- AlB3P3As (space group Pm), neutral B monovacancy (next to 4 P), supercell of 32 atoms: hybrid DFT (HSE06) computed widest gap near the Fermi level 0.785 eV, computed gap between filled and empty levels 0.000 eV
- Zr3GeO8 (space group I-42m), Ge-site Pd, substitution level 1/4: DD-PBE0 computed widest gap near the Fermi level 3.431 eV, computed gap between filled and empty levels 3.431 eV